| compound | symmetry | case | theory | substitution energy [eV] |
|---|---|---|---|---|
| SrZnF5 | C2/c | K substituting for Sr, 1 in 4 | DFT-PBEsol | 6.63 |